{"compound": "Zn2NiWO6", "space_group": "P2_1/c", "method": "r²SCAN+U", "∂Eg/∂p [meV/GPa]": -10.6, "calculated dE_g/d ln V [eV]": 1.90, "calculated aV (lowest direct gap) [eV]": 0.94, "logarithmic volume derivative of the magnetic moment": 0.04, "inverse volume compressibility [GPa]": 180}
{"compound": "K4NaNp3O8", "space_group": "R-3m", "method": "r²SCAN+U", "plasma energy ħω_p [eV]": 0.37, "vF,rms [×10⁵ m/s]": 1.02, "ρ0λ product [×10⁻¹⁶ Ω m²]": 378, "lowest plasma frequency ωp [eV]": 0.06, "highest plasma frequency ωp in any direction [eV]": 0.46, "ρ × λ (best axis) [×10⁻¹⁶ Ω m²]": 256}